Within r²SCAN+rVV10, Sr2ZnSbP in P21/m is found to have a shear modulus of 21.6 GPa, a Young's modulus of 54.6 GPa, a Poisson ratio of 0.26, a density of 4.40 g/cm³, a hydrostatic bulk modulus of 37.2 GPa and a universal anisotropy index of 1.0.
Ti2Nb8Mo in C2/m was studied in r²SCAN, where its theoretical band gap equals 0.00 eV.
Hf2ZrAuN in P4/mmm was studied in r²SCAN, where its resistivity times mean free path along worst axis equals 15.3 ×10⁻¹⁶ Ω m².
Within r²SCAN+rVV10, RbNiThS3 in Cmcm is found to have an energy above hull of 30 meV/atom, a cohesive energy of 5.18 eV/atom, a density of 5.14 g/cm³ and a formation energy with spin-orbit coupling of -1.621 eV/atom.
Cs5PtSb2 in R-3m was studied in r²SCAN+rVV10, where its plasma frequency equals 0.85 eV, its rms Fermi velocity equals 1.48 ×10⁵ m/s, its resistivity times mean free path equals 110 ×10⁻¹⁶ Ω m², its lowest plasma frequency equals 0.75 eV, its highest plasma frequency equals 1.01 eV and its resistivity times mean free path along best axis equals 79.7 ×10⁻¹⁶ Ω m².
Within r²SCAN shifted to the HSE06 gap, Fe2SeS3 in Pm is found to have a refractive index at 589 nm (along b) of 3.99, a refractive index at 589 nm (at 15° from c) of 4.24 and a refractive index at 589 nm (at 14° from a) of 4.55.
Within r²SCAN, Gd4Ni6Al23 in C2/m (remark: metallic, and in good metals electrons carry most of the heat) is found to have a bulk over shear modulus of 1.47, a longitudinal sound speed of 6.36 km/s, a transverse sound speed of 3.80 km/s, a mean sound speed of 4.21 km/s, a Debye temperature of 494 K and a minimum lattice thermal conductivity of 1.2 W/(m K).
Within r²SCAN+rVV10, Rb2U2VSe6 in C2/m is found to have a magnetisation of 0.24 T and a spin polarisation at Fermi level of 100 %.
Within r²SCAN, HfZr3Bi2As2 in P3m1 is found to have a bulk modulus of 108 GPa.
Within r²SCAN, Y2Sc in C2/m is found to have a bulk modulus of 45 GPa.
Ca2IrGa3 in P63/mmc was studied in r²SCAN, where its absorption of a small sphere in water (400 to 700 nm) equals 14 μm²/μm³ and its absorption of a small sphere in water (700 to 1350 nm) equals 6.3 μm²/μm³.
Y2Ga5Al in I4/mmm was studied in r²SCAN, where its volume equals 19.1 Å³ per atom.